First-principles data

| Compound | System | Functional | Remark | Absolute IR intensity A per cell (E-field perpendicular to the surface) [km/mol] |
|---|---|---|---|---|
| AlN(10-10), with one NH2 on each top Al and one H on each top N | band of the antisymmetric deformation of CH3 bonded to Si (6 modes per cell) at the reacting site after the step N-H* + SiMe3(NMe2) → N-SiMe3* + HNMe2, 0.9 nm² cell | r2SCAN+rVV10 | not checked against measurements; the product may have lower forms | 10 |
| clean Si(001)-2×1 | band of the bend of SiH bonded to three Si (2 modes per cell) at the reacting site after the step SnH4(g) → SnH3* + H* (at neighbouring atoms of two dimers in one row (bare Si and bare Ge)), 2.4 nm² cell | GGA-PBEsol | not checked against measurements; the product may have lower forms | 0.1 |
| uncovered (0001) face of ruthenium | band of the C-H stretch of CH3 bonded to N (the lower in wavenumber of 2 such; 2 modes per cell) at the reacting site before the step SiMe3* → SiMe2* + Me* (earlier: SiMe3(NMe2) dissociates at its bond to NMe2), 1.0 nm² surface cell | r2SCAN+rVV10 | not checked against measurements | 5.6 |
| a-InGaZnO4 with 6.9 surface OH sites per nm² | band of the symmetric C-H stretch of CH2 bonded to C and N (2 modes per cell) at the reacting site before the step O-H* + O-SiH2(NEt2)* → (O)2SiH2* + HNEt2 (earlier: SiH2(NEt2)2 binds at O-H and loses NEt2 as HNEt2), 1.2 nm² surface cell | rev-vdW-DF2 | not checked against measurements; one small patch, and a learned potential made the glass | 27 |
| (0001) surface of β-Si3N4 bearing 6.0 NH2 and 6.0 NH per square nanometer | band of the twist of NH2 bonded to two Si (mixed with the Mo-N stretch of N bonded to Mo and Si; one mode per cell) at the reacting site after the step N-MoF5* + NH3 → N-MoF4(NH2)* + HF (earlier: MoF6 binds at N-H and loses F as HF; one surface proton had also moved), 1.5 nm² surface cell | GGA-PBEsol | not checked against measurements; the product may have lower forms | 24 |
| α-cristobalite SiO2(101) with a single-silanol density of 4.9 nm⁻² | band of the Hf-O stretch of O bonded to Hf and Ta (one mode per cell) at the reacting site after the step Ta-O-H* + HfCl4 → Ta-O-HfCl3* + HCl (earlier: TaCl5 binds at O-H and loses Cl as HCl, then H2O replaces the grafted group's Cl with OH, releasing HCl (four times)), 1.6 nm² surface cell | r2SCAN+rVV10 | not checked against measurements; the product may have lower forms | 44 |
| uncovered (110) face of molybdenum | band of the C-H stretch of CH bonded to two C and Mo (one mode per cell) at the reacting site before the step C5H5* + H* → CpH (earlier: CpH dissociates at a bond to H), 1.1 nm² surface cell | rev-vdW-DF2 | not checked against measurements | 0.0 |
| bare Ir(111) | band of the skeletal bend at Si bonded to three F and Ir (the lower in wavenumber of 2 such; 2 modes per cell) at the reacting site before the step F* + SiF3* → SiF4 (earlier: SiF4 dissociates at its bond to F), 1.0 nm² cell | GGA-PBEsol | not checked against measurements | 0.0 |
| hydroxylated monoclinic HfO2(001), with 7.6 bridging OH per nm² | band of the bend of OH bonded to two Hf (the 3rd highest in wavenumber of 3 such; 4 modes per cell), 1.1 nm² cell | r2SCAN+rVV10 | not checked against measurements; less sure, as it couples to atoms that were held | 82 |
| OH-terminated α-Al2O3(0001) with 5.1 terminal OH nm⁻² and 5.1 bridging OH nm⁻² | band of the bend of OH bonded to Al (one mode per cell), 1.4 nm² surface cell | rev-vdW-DF2 | not checked against measurements | 490 |
| clean bixbyite In2O3(111) | band of the antisymmetric Mo-O stretch of O bonded to In and Mo (2 modes per cell) at the reacting site after the step MoO2Cl2 → MoO2Cl* + Cl*, 1.8 nm² surface cell | rev-vdW-DF2 | not checked against measurements; other bonds also changed, which the equation doesn't show; the product may have lower forms | 1.1 |